DFT results

* Hf$_3$ZrO (Cm): linear response in r²SCAN λ 0.46
* Y3Zr2Sb3 (P4/mmm): r2SCAN average volume per atom 27 A^3/atom
* Na$_{25}$Bi$_3$O$_{18}$ (P$\bar{3}$): HSE06 calculated minimum direct band gap 1.82 eV
* BaLaMgRuO6 (R3), (02-21) surface: r2SCAN surface energy per unit area 1.3 J/m²
* BaAgO$_2$ (P4/mmm), wavelength: 633, thickness: 10: PBEsol, from the optical spectrum conduction-electron plasma energy 4.27 eV
* Cr$_2$Ta$_2$O$_{11}$ (R$\bar{3}$m): r²SCAN+U formation energy per atom -2.3 eV atom⁻¹
* In4Se3S (Cm), temperature: 900, bands: hse06, carriers: electrons, doping: 19: r²SCAN's bands fitted to HSE06's (with spin-orbit coupling) E$_g$ used (HSE06+SOC) 1.27 eV
* MgNi$_4$O$_5$(O$_2$)$_2$ (P2/c): r²SCAN+U formation energy per atom -0.9 eV atom⁻¹
* ZrTaPt$_6$ (P6$_3$/mmc): r2SCAN crystallographic density D$_x$ 18.80 g/cm³, energy relative to competing phases 31 meV/atom, cohesive energy per atom 6.88 eV atom⁻¹, density of states at the Fermi energy 0.37 per eV per atom
* Ti$_5$ON$_4$ (Immm): linear response in r²SCAN λ 1.18
* ScGeTe3 (P21/m): r²SCAN+rVV10 modulus of elasticity in shear 10 GPa, Young's modulus E 28 GPa
* hexagonal Li$_2$O$_2$: HSE06 electronic part of the relative permittivity (ε$_{el}$) 2.67, wavenumber of the lowest optical phonon at the Γ point 128 cm^-1, max. Gamma-point phonon frequency (incl. LO/TO splitting) 908 cm^-1
* Dy$_3$Cu$_3$Sb$_4$ (I$\bar{4}$3d): Boltzmann equation in r²SCAN off-diagonal share of the lattice thermal conductivity at room temperature from r2SCAN Boltzmann transport 9.29 %, ratio of largest to smallest principal lattice thermal conductivity at room temperature from the phonon Boltzmann equation at the r²SCAN level 1.00, smallest principal value of the lattice thermal conductivity tensor at room temperature from the Boltzmann transport equation with r²SCAN 2.13 W/(m K), mean relative spectral width of the phonon modes at room temperature from Boltzmann transport theory at the r²SCAN level 1.24 %, average lattice thermal conductivity at room temperature (r2SCAN) 2.13 W/(m K)
* Mg$_3$Zn$_2$Ga$_3$(114) (Cmcm): r2SCAN work function φ 4.1 eV
* rhombohedral Ge$_4$Sb$_2$Te$_7$: r²SCAN+D4 average volume per atom 29 A^3/atom
* Sr$_2$AuSb (Fm$\bar{3}$m): r2SCAN bulk elastic modulus 41 GPa
* InGeS$_3$ (R$\bar{3}$): r²SCAN+rVV10 formation energy per atom -0.6 eV atom⁻¹
* BiTa$_7$O$_{19}$ (P$\bar{6}$c2): Boltzmann equation in r²SCAN off-diagonal share of the lattice thermal conductivity at room temperature from r2SCAN Boltzmann transport 50.54 %, mean relative spectral width of the phonon modes at room temperature from Boltzmann transport theory at the r²SCAN level 6.78 %
* GaSn$_2$Bi (I$\bar{4}$2d): LDA modulus of elasticity in shear 19 GPa, Young's modulus E 51 GPa
* Ni$_2$GaSbO$_6$ (R3): r²SCAN+U calculated minimum direct band gap 2.24 eV
* Al₂BiS₄ (P4/nnc): HSE06+D3 average volume per atom 23 A^3/atom
* Ba$_4$Sc$_3$O$_{10}$ (I4/mmm): r2SCAN modulus of elasticity in shear 47 GPa, Young's modulus E 125 GPa
* Ba$_3$Fe$_2$O$_6$ (I4/mmm): harmonic phonons (r²SCAN+U, with PBEsol+U's Born charges) lowest ω$_{opt}$(Γ) (r2SCAN+U, < 0 if imaginary) 67 cm^-1, highest Γ-point phonon frequency without LO-TO splitting (r2SCAN+U) 600 cm^-1, lowest vibrational frequency among modes that double the unit cell (r2SCAN with Hubbard U, negative for an unstable mode) 36 cm^-1, imaginary soft-mode frequency from r2SCAN with a Hubbard U correction (most negative value, 0 if none) 0 cm^-1, maximum phonon frequency (r2SCAN+U) 633 cm^-1, average phonon frequency (r2SCAN+U) 263 cm^-1
* AgNiCo$_3$O$_8$ (C2/m): r²SCAN+U net spin moment 0.0 Bohr magnetons per atom